DFT results

compound & space group & case & theory & mean nearest-neighbor separation [Å] & shortest Sb–X distance (X in the first shell) [Å] & longest Sb bond length in the first coordination shell [Å] \\
\hline
BaSbH & P1, No. 1 & +3% biaxial strain in the (010) plane, other dimensions held & DFT-PBEsol & 2.155 & 2.705 & 2.952 \\